{"formula": "berndtite (SnS2)", "sg": "P-3m1", "xc": "rVV10", "electron effective mass [electron masses]": 0.38}
{"formula": "TlCl2Br", "sg": "Cm", "xc": "r²SCAN+D3(BJ)", "electron effective mass [electron masses]": 0.50}